Computed values

According to r2SCAN+rVV10, a (110)-oriented surface of MnFeCoNi [#25] (4.0 Å film) has a vacuum work function of 4.53 eV.
According to r2SCAN meta-GGA, the (100) surface of La2Rh2Cd [P4/mbm] (7.6 Å film) has a vacuum work function of 2.40 eV.
At the DFT (PBEsol) level, a (010)-oriented surface of ordered Rb₀.₅K₀.₅CuO₂ [#38] (11.7 Å film) shows a valence band maximum below the vacuum level of 3.73 eV.
At the DFT (PBEsol) level, Ge substituting for V in BVS4 [I-4] (1 in 5) shows a total spin moment ms of the cell of 0.999 μB and a largest local magnetic moment (spin contribution) of 0.054 μB.
According to DFT (PBEsol), Ga₆P₂As₃Sb [#156] has a calculated highest occupied to lowest unoccupied eigenvalue gap of 0.000 eV.
At the PBE+D3(BJ) level, an ultrathin sheet of VPt₂Se₆ [#12] (2 layers) shows a valence band maximum below the vacuum level of 4.95 eV.
According to DFT-LDA, a (111)-oriented surface of diamond cubic elemental silicon [#227] (15.8 Å film, hydrogen-capped) has an electron affinity χ of 4.07 eV.
According to r2SCAN meta-GGA, tin on the aluminum site (next to 9 Al and 4 Rh) in RhCuAl₆ [#123] (1 in 24) (remark: doubtful) has a density of electronic states g(E) within roughly 0.4 eV on either side of the Fermi level of 0.391 states/eV per atom.